First-principles data

We ran PBEsol+D3 on anti-K2NiF4-type Ba$_{4}$As$_{2}$O (+2.4% biaxial strain parallel to (100)) and found that its hole mass (harmonic mean over directions) is 0.275 m_e, its energy relative to the unstrained cell is 11.04 meV/atom and its mean in-plane stress, positive in tension is 2.216 GPa.